DFT results

| Compound | Space group | Functional | Remark | top zone-centre optical mode [cm⁻¹] |
|---|---|---|---|---|
| VSnS2Se2 | P-3m1, no. 164 | HSE06+D3(BJ) | without LO-TO splitting | 386 |